First-principles data

monoclinic InS (indium monosulfide) [C2/m]
functional: r2SCAN+rVV10
calculated smallest direct gap: 1.177 eV
experiment: InS (β, orthorhombic): smallest direct gap 2.58 eV

rhombohedral CrMo3Ru2 [R-3m], +2.4% biaxial strain in the (11-20) plane
functional: DFT (r2SCAN)
remark: without LO-TO splitting
ω_max(Γ): 367 cm⁻¹

trigonal AsNOTh2 [P3m1], +1.5% biaxial strain in the (0001) plane
functional: r2SCAN+D3(BJ)-ATM
calculated Eg: 1.3 eV

rhombohedral Al3RhS6 [R-3], +0.8% uniaxial strain along [0001]
functional: DFT (r2SCAN)
average volume per atom: 18 Å^3/atom

monoclinic S7Sn4Te [Pm]
functional: HSE06+D3(BJ)
E_form: -0.5 eV atom⁻¹

Ba2Zn3 [P-3m1]
functional: rSCAN
remark: doubtful: it includes the strain energy of another functional's geometry
E_form: -0.2 eV atom⁻¹

orthorhombic Al2CuGa [Cmcm]
functional: SevenNet-l3i5 (machine-learned potential)
average volume per atom: 16 Å^3/atom

cubic MgY2Zn [Fm-3m]
functional: DFT-PBEsol
lowest zone-center optical phonon frequency (negative if imaginary): 103.1 cm⁻¹
total EPC strength λ: 0.562
electron mean free path at room temperature: 1.913 nm

rhombohedral BaIKO6Sr [R3]
functional: MACE-MPA-0 (machine-learned potential)
average volume per atom: 19 Å^3/atom

tetragonal Ga2MgTe4 [P-42m]
functional: DFT (r2SCAN)
a-axis lattice constant: 5.993 Å
lattice parameter c: 6.336 Å
ρ: 4.920 g/cm3
mean nearest-neighbour distance: 2.674 Å

orthorhombic As2La3S [Immm]
functional: LAK
density of electronic states g(E) within roughly 0.2 eV on either side of the Fermi level: 0.289 states/eV per atom

MgGa2Al2 [I4/mmm]
functional: DFT-PBEsol
density of electronic states g(E) within roughly 0.2 eV on either side of the Fermi level: 0.306 states/eV per atom

tetragonal GaGe2MgSr [I-4m2]
functional: hybrid DFT (HSE06)
lowest zone-center optical phonon frequency (negative if imaginary): 78.33 cm⁻¹

orthorhombic CuScSrTe3 [Cmcm]
functional: DFT-PBEsol
bulk modulus B: 45 GPa

orthorhombic GaInO3 [Pcca], on the lattice of BiGaO3
functional: hybrid DFT (HSE06)
calculated smallest direct gap: 2.348 eV
experiment: unstrained GaInO3 (β-Ga2O3 type, C2/m): band gap 3.3 eV (approximate)

cubic MgNY3 [Pm-3m]
functional: hybrid DFT (HSE06)
remark: without LO-TO splitting
ω_max(Γ): 315 cm⁻¹

cubic PdRuSi [F-43m]
functional: DFT-PBEsol
calculated Eg: 0.0 eV

BaTiP2S8 [P-3], +3% biaxial strain in the (0001) plane
functional: DFT (r2SCAN)
remark: without LO-TO splitting
ω_max(Γ): 607 cm⁻¹

triclinic BiBr3Cl3Li2Rb [P1], -1% biaxial strain in the (100) plane
functional: HISS
calculated Eg: 4.8 eV

CoAg2Cu [P4/mmm]
functional: optPBE-vdW
remark: without LO-TO splitting
ω_max(Γ): 201 cm⁻¹

hexagonal C2GaInNb4 [P-6m2]
functional: DFT (r2SCAN)
average volume per atom: 15 Å^3/atom

monoclinic Hg3Mg2Se3Te3Zn [Cm]
functional: DFT-PBEsol
lowest zone-center optical phonon frequency (negative if imaginary): 25.60 cm⁻¹

PoSe2 [C2/m]
functional: HISS+SOC
calculated Eg: 0.2 eV

BaCdSn [P63mc]
functional: DFT-PBEsol
average volume per atom: 31 Å^3/atom